Task: estimate the rev-vdW-DF2 result for Bi3SbSe2Te4 in Pm, No. 6.
Answer: mixing enthalpy with respect to R-3m Sb2SeTe2 and R-3m Bi2SeTe2 1.703 meV atom⁻¹